amorphous In-Ga-Zn oxide (In:Ga:Zn = 2:2:1), Zn atom (bonded to 5 O; 2.75 Å from the defect) at interstitial H (charge +1; as a hydroxyl; nearest metals In at 2.5 Å, In at 2.7 Å, In at 2.7 Å, In at 2.7 Å and Zn at 2.7 Å); r²SCAN (remark: such values missed their lab check; a learned potential made the glass; includes a lasting rearrangement of the glass); C_Q(⁶⁷Zn): -13.9 MHz; electric field gradient asymmetry parameter: 0.33
IrF₄ on the mixed aluminum/iridium-terminated IrAl (110) surface; optB88-vdW//rev-vdW-DF2 (remark: the same calculation in rev-vdW-DF2 missed its lab check on binding energies); harmonic free energy of adsorption at 10 Pa and 200 °C: -3.87 eV; harmonic free energy of adsorption at 10 Pa and 300 °C: -3.58 eV; harmonic free energy of adsorption at 10 Pa and 400 °C: -3.29 eV
ZnInGaO4 [R3m], Na on Zn's site, ordered model, charge -1; GGA-PBEsol (remark: its small supercell probably lowers the symmetry); Na self-force constant along the softest principal axis: 6.0 eV/Å²; on-site force constant of Na along the intermediate principal axis: 6.2 eV/Å²; on-site force constant of Na along the stiffest direction: 7.8 eV/Å²
reaction chd* → cyclo[CH2CHCHCHCHCH]* + H* on Mo(110) precovered with 10.7 H per nm², 1.12 nm² cell, chd: 1,3-cyclohexadiene; r²SCAN+rVV10//rev-vdW-DF2 (remark: the same calculation in rev-vdW-DF2 missed its lab check on clean surfaces' barriers; any barrier to entering the layer is left out); apparent activation energy relative to the gas-phase reactant: -2.44 eV
anatase TiO₂ co-doped with 1 In and 1 Sb on Ti sites per 8 formula units, space group P1, fully optimized lattice, most stable atomic arrangement found; r²SCAN+rVV10 (remark: not checked against measurements); mean distance between titanium and its coordinating neighbours: 1.948 Å; Ti-site ECoN: 5.8; mean distance between indium and its coordinating neighbours: 2.115 Å; In-site ECoN: 5.9; mean distance between antimony and its coordinating neighbours: 1.974 Å; Sb-site ECoN: 6
amorphous multicomponent oxide with In, Ga and Zn cations in a mole ratio of 1:3:2, O atom (bonded to 1 In, 1 Ga and 1 Zn at 1.85 to 2.09 Å), defect-free, melt-quenched sample 2; HSE06 on r²SCAN geometries (remark: such values missed their lab check; a learned potential made the glass); ¹⁷O quadrupolar coupling constant C_Q: 4.58 MHz
YRh₂Si₂ [I4/mmm]; GGA-PBEsol (remark: not checked against measurements); A_FS (sum of spin-up and spin-down): 20.1 Å⁻²; ⟨v_F⟩: 5.78 ×10⁵ m/s; density of states at the Fermi level: 0.450 states/(eV atom)
amorphous GeO2, reaction Ge-O + HF → Ge-F + H-O of one molecule with one Ge-O bond, at one 1.77 Å bond picked for a low product, with the attacked Ge bonded to 4 O, and the leaving O to 2 Ge at an angle of 114° to the bond; PBE0-D3(BJ) on r²SCAN+rVV10 geometries (remark: not checked against measurements; a learned potential made the glass); pre-reactive complex energy relative to the separated reactants (free molecule and empty glass): -0.16 eV
gas-phase dissociation AlMe2(Me-amd) → AlMe(Me-amd) + CH3, Me-amd: N,N'-dimethylacetamidinato; ωB97M-V//ωB97X-D3(BJ) (remark: not checked against measurements); bond dissociation energy (BDE) at 0 K: 3.78 eV
rocksalt MgO, lanthanum incorporated on the magnesium sublattice (La_Mg); HSE06 (remark: this charge state isn't settled); minimum La–O interatomic distance in charge state +1: 2.27 Å; off-center distance of the La dopant, charge state +1: 0.01 Å
Al₂O₃ [R3̄c], corundum structure, equibiaxial tensile strain in the (0001) plane, out-of-plane stress relaxed; r²SCAN (remark: past the first instability in r2SCAN); volume strain ε_V at 16% in-plane biaxial strain: 26.6 %; volume strain ε_V at 18% in-plane biaxial strain: 30.8 %; volume strain ε_V at 19.1% in-plane biaxial strain: 33.2 %; volume strain ε_V at 19.6% in-plane biaxial strain: 34.3 %; volume strain ε_V at 20% in-plane biaxial strain: 35.3 %; volume strain ε_V at 20.5% in-plane biaxial strain: 36.5 %
reaction Sc(MeCp)3* + H* → Sc(MeCp)2* + MeCpH* on Al/Sc-terminated Al3Sc(111), MeCpH: 1-methylcyclopentadiene; rev-vdW-DF2 (remark: the saddle is only one stage's, and another may be higher; DFT didn't follow the whole path); length of the breaking Sc-C bond in the transition state: 2.46 Å; carbon-hydrogen distance in the activated complex (bond being formed): 1.31 Å; TS imaginary mode frequency with a frozen slab (absolute value): 407 cm^-1; transition-state net Bader charge of the adsorbate: -0.52 e; zero-point energy contribution to the forward activation barrier: -0.04 eV
bare Ru(0001), N atom (in H3N2; bonded to 2 H and N, and to Ru of the surface) of the adsorbed product of the step N2H4 → NHNH2* + H* (N2H4 dissociates at a bond to H), coverage 0.99 per nm²; PBEsol ΔSCF on r²SCAN+rVV10 geometries (remark: not checked against measurements; the product may have lower forms); vacuum-referenced N 1s binding-energy shift (work function of the adsorbate-free surface added) vs. gas-phase N₂H₄ (N bonded to 2 H and N): -0.32 eV
PtAl₂(111) slab [Fm3̄m], outer planes as cut: Al/Al/Pt/Al at depths of 0.0/1.7/2.6/3.4 Å; RPBE//rev-vdW-DF2 (remark: not checked against measurements); surface energy (at mid-range chemical potentials): 1.9 J m-2
FeSi-type AuBe, r2SCAN lattice parameters and atomic positions; GGA-PBEsol; ρ₀λ product (constant mean free path approximation): 13.8 ×10⁻¹⁶ Ω m²
SiHCl₃(a) → SiHCl₂(a) + Cl(a) on the Si-terminated (111) face of TiSi₂, Strukturbericht C54; RPBE//rev-vdW-DF2 (remark: not checked against measurements; an adsorbed state has a lower form, perhaps behind a barrier; a pose with a barely broken bond is lower); ΔE_r (each adsorbed species calculated separately): -0.12 eV
single Cu adatom at a B-type step on Cu(111) with 50% Si in the edge row, at every other site; RPBE (remark: the added element's arrangement is assumed); energy change for attachment to the step from the lower terrace, relative to the terrace site: -0.484 eV
solution-phase oxidation by HO₂⁻ of the Ge–Sn linkage in GeH₂(OH)–SnH₃ (a cluster mimicking GeSn, with water as solvent), concerted oxidation with 3 additional explicit waters, etchant concentration 1 mol L⁻¹; PBE0-D3(BJ)/SMD//B3LYP-D4 (remark: this method missed its lab check; the change with temperature is unreliable); lg(k/s⁻¹) per bond from Eyring theory at 80 °C and c(etchant) = 1 mol/L: 3.3
tetragonal (P42/nmc) Hf0.5Zr0.5O2 with Ba on 6.25% of the cation sites and compensating vacancies on 3.12% of the O sites, clamped to the polar phase's (111) plane at +2% biaxial strain, in its own lowest orientation, one quasi-random Hf15Zr15Ba2O62 cell; r²SCAN+rVV10 (remark: not checked against measurements; the tetragonal cell is distorted, and is tetragonal only on average); mean electronic dielectric constant: 4.80
monoclinic HfO₂ [P2₁/c], palladium incorporated on the hafnium sublattice (Pd_Hf), total magnetization (μB): 0 for q = -2, 1 for q = -3; DD-r²SCAN (remark: the host also self-traps holes; such values missed their lab check); E_em^vert (h⁺ capture, initial q = -3): 3.34 eV; vertical absorption energy for exciting a valence band electron to the defect at charge -2: 6.10 eV
Ta [Im3̄m], free-standing (110) nanofilm (thickness 0.7 nm), slab of 3 atomic layers, ordered N adlayer (6.5 atoms/nm²) on the top surface; PBEsol on rescaled r²SCAN geometries (remark: this method missed its lab check on elements' work functions); (Φ_top + Φ_bottom)/2: 4.72 eV
rutile TiO₂–SiO₂ with (001) superlattice ordering, alternating 5 and 1 cation layers, stress-free, space group C2/m; r²SCAN+rVV10 (remark: not checked against measurements); calculated band-gap energy: 2.1 eV
amorphous SiO₂ with 4.1 OH/nm², reaction O-H* + O-HfBr3* → (O)2HfBr2* + HBr (later ligand exchange; following O-H* + HfBr4 → O-HfBr3* + HBr; the grafted Hf is bonded to one O and one OH of the surface), lateral cell area of 1.45 nm²; transition-state theory on HSE06-D3(BJ)//r²SCAN+rVV10 (remark: r2SCAN+rVV10 missed its lab check on barriers; one patch of a glass that a learned potential made; the products lie above the transition state); log₁₀ of the first-order rate constant for barrier crossing at 100 °C, in s⁻¹: 6.1; log₁₀ of the first-order rate constant for barrier crossing at 200 °C, in s⁻¹: 7.6; log₁₀ of the first-order rate constant for barrier crossing at 300 °C, in s⁻¹: 8.6; log₁₀ of the first-order rate constant for barrier crossing at 400 °C, in s⁻¹: 9.3
gaseous FeCl2(CO)3, name: tricarbonyldichloroiron; ωB97M-V without VV10//ωB97X-D3(BJ) (remark: not checked against measurements; a ground state's spin is unsure); static electronic polarizability (α_xx + α_yy + α_zz)/3: 14.6 Å3